DFT results

Zn5PtPd3Rh (R3m)
functional: r2SCAN meta-GGA
net magnetic moment: 0.00 μB per atom

Sm2FeSbO7 (Imma)
functional: r2SCAN+U
formation energy: -2.77 eV per atom

Rb2AgPdI6 (P21/c)
functional: r2SCAN+rVV10
calculated band gap: 0.00 eV

BiLaBa2O6 (Fm-3m)
functional: HSE06 hybrid DFT
net magnetic moment: 0.00 μB per atom

NdMo2Si2C (P4/mmm), no spin
functional: DFT (PBE)
shear modulus: 94 GPa
Young's modulus: 239 GPa

InAlTeO6 (P42nm)
functional: r2SCAN meta-GGA
density: 6.16 g/cm³
energy above competing phases: 58 meV/atom
cohesive energy: 4.73 eV/atom

KCr2F6 (P4mm)
functional: r2SCAN+U
largest atomic moment: 2.96 μB
magnetisation: 0.64 T
size of the spin polarisation at Fermi level: 100 %
lead of parallel spins over the best other order: 8.8 meV per magnetic atom

MnCoSr3O7 (I4mm)
functional: r2SCAN meta-GGA
volume: 12.2 Å³ per atom

Pt3Rb2S4 (Fmmm)
functional: r2SCAN+rVV10
formation energy: -0.83 eV per atom

IrHfSi (P213)
functional: DFT (PBE)
net magnetic moment: 0.00 μB per atom

In2SiS4 (I-4)
functional: r2SCAN meta-GGA
formation energy: -0.65 eV per atom

RuSeS (P213)
functional: r2SCAN+rVV10
volume: 16.1 Å³ per atom